Calculated properties

DFT (r2SCAN) run on K2O8PdS2 (P-1), 300 K finished: κ_L along a in a single 100 nm grain = 2.0 W m⁻¹ K⁻¹, lattice thermal conductivity along the c axis within a single 100 nm grain = 0.77 W m⁻¹ K⁻¹
DFT (r2SCAN) run on ClH2O6RbSe2Zn (P2/c), 300 K finished: lattice thermal conductivity along the b axis within a single 100 nm grain = 0.54 W m⁻¹ K⁻¹
DFT (r2SCAN) run on heidornite (B5Ca3ClH2Na2O18S2), 300 K finished: κ_L along a in a single 100 nm grain = 1.6 W m⁻¹ K⁻¹
DFT (r2SCAN) run on AgCaO4V (Pnma), 300 K finished: κ_L along a in a single 100 nm grain = 2.5 W m⁻¹ K⁻¹, lattice thermal conductivity along the c axis within a single 100 nm grain = 1.4 W m⁻¹ K⁻¹
DFT (r2SCAN) run on Be2F5Rb (C2), 300 K finished: κ_L along a in a single 100 nm grain = 2.3 W m⁻¹ K⁻¹, lattice thermal conductivity along the b axis within a single 100 nm grain = 2.2 W m⁻¹ K⁻¹, lattice thermal conductivity along the c axis within a single 100 nm grain = 0.83 W m⁻¹ K⁻¹
r2SCAN+rVV10 run on BFSe (R3m), 600 K finished: κ_L along a in a single 100 nm grain = 6.8 W m⁻¹ K⁻¹, lattice thermal conductivity along the b axis within a single 100 nm grain = 6.8 W m⁻¹ K⁻¹
DFT (r2SCAN) run on CdMo3O12Th (P6_3/m), 300 K finished: κ_L along a in a single 100 nm grain = 1.2 W m⁻¹ K⁻¹, lattice thermal conductivity along the b axis within a single 100 nm grain = 1.2 W m⁻¹ K⁻¹, lattice thermal conductivity along the c axis within a single 100 nm grain = 1.7 W m⁻¹ K⁻¹
r2SCAN+rVV10 run on C4H4Li2O6 (C222_1), 300 K finished: κ_L along a in a single 100 nm grain = 3.8 W m⁻¹ K⁻¹, lattice thermal conductivity along the c axis within a single 100 nm grain = 1.8 W m⁻¹ K⁻¹
DFT (r2SCAN) run on NaZr2(PO4)3 (R-3c), at 300 K finished: κ_L along a in a single 100 nm grain = 1.9 W m⁻¹ K⁻¹, lattice thermal conductivity along the b axis within a single 100 nm grain = 1.9 W m⁻¹ K⁻¹
DFT (r2SCAN) run on Au2BaO16S4 (C2/m), 300 K finished: κ_L along a in a single 100 nm grain = 0.59 W m⁻¹ K⁻¹, lattice thermal conductivity along the b axis within a single 100 nm grain = 2.9 W m⁻¹ K⁻¹, lattice thermal conductivity along the c axis within a single 100 nm grain = 0.96 W m⁻¹ K⁻¹
DFT (r2SCAN) run on low-cristobalite GaO4P, 300 K finished: κ_L along a in a single 100 nm grain = 3.7 W m⁻¹ K⁻¹, lattice thermal conductivity along the b axis within a single 100 nm grain = 3.3 W m⁻¹ K⁻¹, lattice thermal conductivity along the c axis within a single 100 nm grain = 5.7 W m⁻¹ K⁻¹
DFT (r2SCAN) run on P2O5 (Fdd2), at 300 K finished: κ_L along a in a single 100 nm grain = 5.5 W m⁻¹ K⁻¹, lattice thermal conductivity along the b axis within a single 100 nm grain = 3.7 W m⁻¹ K⁻¹, lattice thermal conductivity along the c axis within a single 100 nm grain = 2.5 W m⁻¹ K⁻¹